First-principles data

PbO (P4/nmm, tetragonal), Pb-site Ta, doped with 5% tantalum / DFT (LDA) / computed maximum bandgap in the neighbourhood of the Fermi energy: 1.141 eV / computed electronic gap between occupied and empty levels: 0.000 eV [expt.: undoped PbO (litharge (α, tetragonal), P4/nmm): band gap = 1.9 eV]
In2Al5As7 (Cm, monoclinic) / DFT-HSE06 / computed maximum bandgap in the neighbourhood of the Fermi energy: 1.988 eV / computed electronic gap between occupied and empty levels: 1.988 eV
Cu2CdGeSe2Te2 (Fmm2, orthorhombic) / DFT-HSE06 / formation enthalpy: -0.4 eV/atom
Ag5Al2 (I4/mmm, tetragonal), (110) surface, 8.7 Å thick layer / DFT-r2SCAN / mean nearest-neighbour (NN) spacing: 2.717 Å / slab thickness between the outermost nuclei: 6.497 Å / separation of the closest pair of atoms: 2.678 Å
La2PdCu (Amm2, orthorhombic) / DFT-r2SCAN / computed energy gap: 0.0 eV
Cu2Al2Se2TeS (P1) / PET-OMat-S (machine-learned potential) / bulk modulus B_0: 63 GPa
PtNiCu2 (P4mm) / DFT-r2SCAN (remark: doubtful) / elastic constant C33: 198.4 GPa / elastic constant C44: 111.1 GPa / max. atomic spin moment m_s: 0.706 Bohr magnetons / VRH Poisson's ratio: 0.348 / longitudinal wave velocity of the polycrystalline aggregate: 4.652 km/s / transverse elastic wave velocity in the polycrystal: 2.246 km/s
LiRuO3 (P21/m) / DFT-r2SCAN / separation of the closest pair of atoms: 1.800 Å
olivine CoPO4, P-site As, doped with 25% arsenic / PBEsol+DMFT (remark: not the ground state) / long-time d-shell moment in the paramagnet (maximum over sites): 3.744 Bohr magnetons / max. instantaneous d moment: 3.772 Bohr magnetons
HfTaS2Te2 (P3m1, trigonal), neutral missing Te atom (next to 3 Ta), 24 atoms/cell / r2SCAN+rVV10 / density of states within about 0.4 eV of the Fermi energy: 0.331 states/eV per atom
V5As3 (C2/c, monoclinic), As-site Ge (next to 2 As and 8 V), 1 of 12 replaced / DFT-r2SCAN (remark: doubtful: the average over energy may be far from the value at the Fermi level itself, and can even change the other way) / density of states within about 0.4 eV of the Fermi energy: 0.696 states/eV per atom
Sc4Au3Ge (R-3m, rhombohedral) / DFT-HSE06 (remark: doubtful: it includes the strain energy of another functional's geometry) / formation enthalpy: -0.8 eV/atom
Ca2NiCuSn4 (Amm2, orthorhombic), (110) surface, 7.8 Å thick layer / r2SCAN+rVV10 / WF: 4.0 eV
CdHgZnTe3 (P3m1), Ga substituting for Zn (site 2 of 2), 1 in 8 / DFT-HSE06 (remark: doubtful: it includes the strain energy of another functional's geometry) / energy of substitution: 1.1 eV
Ge3C (R-3m, rhombohedral), (11-20) surface, 3.6 Å thick layer / DFT (LDA) (remark: doubtful: the gap is so narrow that the bands may be crossed or inverted) / computed direct gap E_g,dir: 0.177 eV
SrNiSi (P4/nmm, tetragonal), neutral Ni self-interstitial, 24-atom supercell, referenced to the pure elements / DFT-HSE06 (remark: doubtful: it includes the strain energy of another functional's geometry) / defect formation enthalpy ΔH_f: 0.4 eV